DFT results

r2SCAN+rVV10 predicts that the HoRh (100)/aluminum antimonide (100) interface, lattice match 2 has a shortest interatomic distance across the interface of 2.38 Å and an interface dipole potential of -0.984 eV.